Task: estimate the GLLB-SC result for B$_{8}$P$_{6}$SbAs (Amm2) (-1.2% uniaxial strain along [001]).
Answer: calculated electronic band gap 1.43 eV